Simulation summary

free-standing (001) slab of monoclinic (P21/c) HfO₂ with 2 cation layers, 2 O per face in a 26 Å² surface unit cell, each replaced with 2 F by r2SCAN+rVV10 (remark: not checked against measurements) => cation interlayer relaxation Δd_1,2 vs. bulk (counted from the surface inward, top and bottom averaged) 1.8 %
isolated slab with 4 metal-atom layers built from bulk ferroelectric Pca21 ZrO₂ in the (001) orientation, polar direction [001], H₂O taken up on top and bottom (2 each per 27 Å² cell), faces identified by the polarization of the freshly cut slab by r2SCAN+rVV10 (remark: not checked against measurements; the film left that phase as it relaxed, and what it became depends on the search) => bulk-referenced out-of-plane strain between cation planes 1 and 2 (labeled from the face with positive bound polarization charge) 8.3 %, bulk-referenced out-of-plane strain between cation planes 2 and 3 (labeled from the face with positive bound polarization charge) -6.1 %, bulk-referenced out-of-plane strain between cation planes 3 and 4 (labeled from the face with positive bound polarization charge) 8.2 %